DFT results

1. diamond-cubic Ge, Ta on a lattice site (TaGe): r²SCAN (remark: this charge state isn't settled) distance from the Ta atom to its nearest neighbour, Ge (charge +1) 2.63 Å, displacement of the Ta atom from the lattice site (charge +1) 2.19 Å